DFT results

DD-PBE0 on HSE06 geometries gives the zirconium–indium complex (Zr(Hf)–In(Hf)) in baddeleyite-type HfO2 (charge 0, spin 1/2, about C1 symmetry, nucleus: Hf with 7 O at 2.07 to 2.18 Å, 2.07 Å from the atom with the most spin) (remark: the isotropic part lacks core polarization) a ¹⁷⁷Hf Fermi contact hyperfine interaction of -21.5 MHz and a ¹⁷⁷Hf anisotropic hyperfine parameter b (A∥ = a + 2b) of 0.72 MHz.